DFT results

When monoclinic F7 Li1 Mn2 in #15 is calculated with r²SCAN+DMFT at 600 K, paramagnetic, the max. local √⟨m_z²⟩ (DMFT) is 3.96 μB, the largest long-time local moment (z component, paramagnetic DMFT) is 3.92 μB and the E$_g$ (DMFT, paramagnetic) is 3.17 eV.

We ran r²SCAN+DMFT at 600 K, paramagnetic on monoclinic B2 Ba1 Cu1 O5 in #5 and found that its max. local √⟨m_z²⟩ (DMFT) is 0.95 μB, its largest long-time local moment (z component, paramagnetic DMFT) is 0.88 μB and its E$_g$ (DMFT, paramagnetic) is 4.08 eV.

We ran PBEsol+DMFT at 600 K, paramagnetic on cubic Ni2 O4 Sn1 in #227 and found that its max. local √⟨m_z²⟩ (DMFT) is 1.90 μB, its largest long-time local moment (z component, paramagnetic DMFT) is 1.87 μB and its E$_g$ (DMFT, paramagnetic) is 2.38 eV.

When orthorhombic Mg11 Mn2 O13 in #71 is calculated with PBEsol+DMFT at 600 K, paramagnetic, the max. local √⟨m_z²⟩ (DMFT) is 4.85 μB, the largest long-time local moment (z component, paramagnetic DMFT) is 4.83 μB and the E$_g$ (DMFT, paramagnetic) is 4.12 eV.

We ran PBEsol+DMFT at 600 K, paramagnetic on monoclinic potassium chromium trifluoride (KCrF$_3$) in #12 and found that its max. local √⟨m_z²⟩ (DMFT) is 3.96 μB, its largest long-time local moment (z component, paramagnetic DMFT) is 3.93 μB and its E$_g$ (DMFT, paramagnetic) is 3.2 eV.

When orthorhombic Ca2 O4 Rh1 in #64 is calculated with r²SCAN+DMFT at 600 K, paramagnetic, the max. local √⟨m_z²⟩ (DMFT) is 1.37 μB, the largest long-time local moment (z component, paramagnetic DMFT) is 0.48 μB and the paramagnetic DMFT band gap is 0.0 eV.

When BaMn2O4 in P21/m is calculated with PBEsol+DMFT at 600 K, paramagnetic, the max. local √⟨m_z²⟩ (DMFT) is 3.99 μB, the largest long-time local moment (z component, paramagnetic DMFT) is 3.91 μB and the E$_g$ (DMFT, paramagnetic) is 1.58 eV.

We ran PBEsol+DMFT at 600 K, paramagnetic on orthorhombic Co2 Mn3 O8 in #31 and found that its max. local √⟨m_z²⟩ (DMFT) is 3.14 μB, its largest long-time local moment (z component, paramagnetic DMFT) is 2.96 μB and its E$_g$ (DMFT, paramagnetic) is 2.14 eV.

When Y2Cu2O5 in Pnma is calculated with PBEsol+DMFT at 600 K, paramagnetic, the max. local √⟨m_z²⟩ (DMFT) is 0.94 μB and the largest long-time local moment (z component, paramagnetic DMFT) is 0.84 μB.

We ran PBEsol+DMFT at 600 K, paramagnetic on tetragonal Cr1 O6 Sb1 Ti1 in #102 and found that its max. local √⟨m_z²⟩ (DMFT) is 3.08 μB, its largest long-time local moment (z component, paramagnetic DMFT) is 2.94 μB and its E$_g$ (DMFT, paramagnetic) is 2.01 eV.

When orthorhombic Li2 Mn1 O6 Si2 in #43 is calculated with PBEsol+DMFT at 600 K, paramagnetic, the max. local √⟨m_z²⟩ (DMFT) is 4.86 μB, the largest long-time local moment (z component, paramagnetic DMFT) is 4.84 μB and the paramagnetic DMFT band gap is 5.2 eV.

We ran r²SCAN+DMFT at 600 K, paramagnetic on Th2S3-type titanium(III) oxide in #62 and found that its max. local √⟨m_z²⟩ (DMFT) is 1.32 μB and its largest long-time local moment (z component, paramagnetic DMFT) is 0.06 μB.

We ran r²SCAN+DMFT at 600 K, paramagnetic on monoclinic Ni2 O8 Te3 in #15 and found that its max. local √⟨m_z²⟩ (DMFT) is 1.92 μB, its largest long-time local moment (z component, paramagnetic DMFT) is 1.89 μB and its E$_g$ (DMFT, paramagnetic) is 4.5 eV.

We ran r²SCAN+DMFT at 600 K, paramagnetic on monoclinic copper pyroarsenate (Cu$_2$As$_2$O$_7$) in #15 and found that its max. local √⟨m_z²⟩ (DMFT) is 0.95 μB and its largest long-time local moment (z component, paramagnetic DMFT) is 0.89 μB.

When 12R-Rb$_2$LiFeF$_6$ in #166 is calculated with PBEsol+DMFT at 600 K, paramagnetic, the max. local √⟨m_z²⟩ (DMFT) is 4.84 μB and the largest long-time local moment (z component, paramagnetic DMFT) is 4.82 μB.

When monoclinic La1 Mo2 O6 in #4 is calculated with r²SCAN+DMFT at 600 K, paramagnetic, the max. local √⟨m_z²⟩ (DMFT) is 2.15 μB and the largest long-time local moment (z component, paramagnetic DMFT) is 1.76 μB.

We ran r²SCAN+DMFT at 600 K with a fixed double counting, paramagnetic on tetragonal Cu2 Mn1 Si1 Te4 in #121 and found that its max. local √⟨m_z²⟩ (DMFT) is 4.54 μB and its largest long-time local moment (z component, paramagnetic DMFT) is 4.49 μB.

When hübnerite (manganese tungstate) is calculated with PBEsol+DMFT at 600 K, paramagnetic, the max. local √⟨m_z²⟩ (DMFT) is 4.83 μB, the largest long-time local moment (z component, paramagnetic DMFT) is 4.80 μB and the E$_g$ (DMFT, paramagnetic) is 2.75 eV.

We ran PBEsol+DMFT at 600 K, paramagnetic on Y2CuO4 in Cmce and found that its max. local √⟨m_z²⟩ (DMFT) is 0.92 μB and its largest long-time local moment (z component, paramagnetic DMFT) is 0.79 μB.